DFT results

* Na2CdGeO4 (I-4), (100) surface, 12.8 Å film: mBEEF electron affinity (EA) 4.2 eV
* orthorhombic silicon disulfide (No. 33), (100) slab, t_film = 11.7 Å: LDA electron affinity (EA) 5.1 eV
* AlSCl, neutral Al vacancy (VAl) in a sheet, 36-atom simulation cell: HSEsol (remark: doubtful) electron affinity (EA) 6.8 eV
* YI3, Hf substituting for Y in a sheet, 1 in 8: r2SCAN electron affinity (EA) 3.7 eV
* magnesium scandium tin oxide (MgSc2SnO6), (10-10)-oriented film, about 9 Å thick, orientation given in the ordered crystal's axes, with aluminum in place of the outermost scandium: HSE06 electron affinity (EA) 4.6 eV
* cubic francium scandium silver chloride (Fr2ScAgCl6) (No. 225), (110) slab, t_film = 11.0 Å: PBEsol electron affinity (EA) 3.5 eV
* tetragonal barium lutetium oxide (Ba3Lu2O6) (No. 139), (101) slab, t_film = 12.6 Å: PBEsol electron affinity (EA) 1.4 eV
* hexagonal potassium zinc antimonide (KZnSb) (No. 187), (11-20) slab, t_film = 11.2 Å: PBEsol electron affinity (EA) 3.0 eV
* Ge2SnF8, neutral F vacancy (site 1 of 3) in a sheet, 33-atom cell: HISS (remark: doubtful) electron affinity (EA) 4.5 eV
* wolframite-type magnesium molybdate, (001) slab, t_film = 9.8 Å: HISS electron affinity (EA) 4.4 eV
* SrTiO3 (R-3), (10-11) surface, 8.9 Å film: PBEsol electron affinity (EA) 1.1 eV [experiment: SrTiO3 (perovskite, Pm-3m): electron affinity = 4.1 eV]
* monoclinic Al6PAs5 (No. 5), (100) slab, t_film = 12.0 Å: TASK electron affinity (EA) 3.9 eV
* triclinic CsTiSeS2 (No. 2), (110) slab, t_film = 13.7 Å: LDA electron affinity (EA) 3.9 eV
* CaBe2P2 (P-3m1), (10-11) surface, 8.7 Å film: LDA electron affinity (EA) 3.1 eV
* MgZnO2 (Pmma), (100) surface, 14.8 Å film: LDA electron affinity (EA) 3.2 eV
* nickel diselenide, 2D form: PBEsol electron affinity (EA) 4.8 eV
* Hf3Ti2Se10 (C2/m), sheet, 2 layers: HSE06+D3 electron affinity (EA) 5.1 eV
* rhombohedral niobium molybdenum oxide (Nb2Mo2O11) (No. 166), 2D form, 1-layer-thick film: HSE12 electron affinity (EA) 6.0 eV
* hafnium titanium tin sulfide (HfTiSnS6), neutral Ti vacancy (VTi) in a sheet, 36-atom simulation cell: r2SCAN electron affinity (EA) 5.7 eV
* monoclinic SbSe2 (No. 12), 2D form, 1-layer-thick film: HSE06+D3 electron affinity (EA) 3.8 eV
* KCrO2 (P63/mmc), (11-20) surface, 4.6 Å film: r2SCAN (remark: not the ground state) electron affinity (EA) 1.7 eV
* SiN2 (Pa-3), (001) surface, 4.4 Å film: r2SCAN electron affinity (EA) 2.4 eV
* monoclinic chromium manganese zinc fluoride (Cr2MnZnF8) (No. 12), (100) slab, t_film = 6.8 Å: r2SCAN (remark: not the ground state) electron affinity (EA) 2.9 eV
* trigonal CsK2At3 (No. 164), (11-20) slab, t_film = 10.4 Å: HSE06 electron affinity (EA) 2.0 eV
* platinum disulfide, neutral Pt antisite on the S site (PtS) in a sheet, 36-atom simulation cell: PBEsol (remark: doubtful) electron affinity (EA) 4.5 eV
* rock-salt barium polonide, (110) slab, t_film = 12.5 Å: SCAN+rVV10 electron affinity (EA) 2.6 eV
* LiO2Cl, sheet: HSE06 electron affinity (EA) 0.7 eV
* monoclinic Ga2AlAsSe3 (No. 8), (010) slab, t_film = 3.9 Å: r2SCAN+D3(BJ)-ATM electron affinity (EA) 3.3 eV
* monoclinic lanthanum(III) selenide (No. 11), (010) slab, t_film = 10.6 Å: HISS electron affinity (EA) 4.0 eV
* monoclinic barium bismuth oxyborate (No. 12), (110) slab, t_film = 9.5 Å: HSE03 electron affinity (EA) 2.4 eV
* In2TeS, sheet: r2SCAN (remark: doubtful) electron affinity (EA) 4.7 eV
* rhombohedral lithium zinc nitride (Li4ZnN2) (No. 166), (11-20) slab, t_film = 9.0 Å: LDA electron affinity (EA) 2.9 eV